{"compound": "ZrSeTe", "system": "ultrathin sheet", "method": "PBEsol+SOC", "remark": "doubtful", "work function Φ [eV]": 4.95}
{"compound": "NbSeTe", "system": "ultrathin sheet, +2% in-plane biaxial strain", "method": "DFT (PBEsol)", "work function Φ [eV]": 5.20}
{"compound": "AlSb (aluminium antimonide)", "system": "ultrathin sheet, in-plane uniaxial ε = +1.5%, ⊥ shortest lattice translation", "method": "DFT (PBE)", "work function Φ [eV]": 4.25}
{"compound": "ReMoS4", "system": "ultrathin sheet, +1.6% in-plane biaxial strain", "method": "r2SCAN meta-GGA", "work function Φ [eV]": 4.58}
{"compound": "SnHfZr2Te8", "system": "ultrathin sheet, +1.6% in-plane biaxial strain", "method": "DFT (PBEsol)", "work function Φ [eV]": 5.24}
{"compound": "NbSe2 (niobium(IV) selenide)", "system": "ultrathin sheet", "method": "DFT (PBE)", "work function Φ [eV]": 5.52}
{"compound": "FeBr2 (iron dibromide)", "system": "ultrathin sheet", "method": "DFT (PBE)", "work function Φ [eV]": 5.12}
{"compound": "TaSe2 (tantalum(IV) selenide)", "system": "ultrathin sheet", "method": "r2SCAN meta-GGA", "work function Φ [eV]": 4.73}